Calculated properties

PBEsol gives the W impurity on the (100) surface of copper (Cu) (Fm3̄m) (unreconstructed vicinal (9 1̄ 1) surface, steps along [011], terrace width 11.4 Å, one W per 7.6 Å of step length, W adatom at a terrace site) a vertical distance above the unrelaxed terrace plane of 1.56 angstrom and a shortest W-Cu interatomic distance of 2.42 angstrom.